DFT results

When InTa2F11 in Ibam is calculated with r2SCAN, the formation energy per atom is -3.23 eV atom⁻¹. When Cs$_{2}$GeH$_{4}$ in P2$_{1}$/m, monoclinic is calculated with r2SCAN+rVV10, the formation energy per atom is -0.17 eV atom⁻¹. We ran r2SCAN on V$_{2}$CuAl in P2$_{1}$/m, monoclinic and found that its formation energy per atom is -0.17 eV atom⁻¹. When TaRh2Au in Pmmn is calculated with r2SCAN, the formation energy per atom is -0.44 eV atom⁻¹. When Sr$_{2}$Ni$_{4}$InSb$_{3}$ in P$\bar{4}$m2, tetragonal is calculated with r2SCAN, the formation energy per atom is -0.54 eV atom⁻¹. We ran r2SCAN+U on TlFe(PO$_{4}$)$_{2}$ in I$\bar{4}$m2, tetragonal and found that its formation energy per atom is -1.94 eV atom⁻¹. When NbNi6Cu in P-6m2 is calculated with r2SCAN, the formation energy per atom is -0.06 eV atom⁻¹. When Sc$_{3}$Nb$_{3}$Ru$_{10}$B$_{4}$ in Amm2, orthorhombic is calculated with r2SCAN, the formation energy per atom is -0.60 eV atom⁻¹. When Ca$_{2}$PdIn$_{3}$ in Pmm2, orthorhombic is calculated with r2SCAN, the formation energy per atom is -0.61 eV atom⁻¹. We ran r2SCAN on W$_{4}$Mo$_{5}$ in I4/mmm, tetragonal and found that its formation energy per atom is 0.01 eV atom⁻¹. We ran r2SCAN on Mg$_{9}$Si$_{5}$ in R$\bar{3}$c, rhombohedral and found that its formation energy per atom is -0.11 eV atom⁻¹. When Ba$_{2}$Zn$_{3}$In$_{5}$ in P$\bar{4}$m2, tetragonal is calculated with r2SCAN, the formation energy per atom is -0.41 eV atom⁻¹. When K$_{2}$MnBr$_{2}$F$_{2}$ in I4/mmm, tetragonal is calculated with r2SCAN+U, the formation energy per atom is -2.37 eV atom⁻¹. When BaCeCuTeS$_{2}$ in Cmcm, orthorhombic is calculated with r2SCAN+rVV10, the formation energy per atom is -1.76 eV atom⁻¹. When TiWCo$_{6}$ in Cmmm, orthorhombic is calculated with r2SCAN, the formation energy per atom is -0.01 eV atom⁻¹. We ran r2SCAN on VNiP$_{2}$ in Pnma, orthorhombic and found that its formation energy per atom is -0.70 eV atom⁻¹.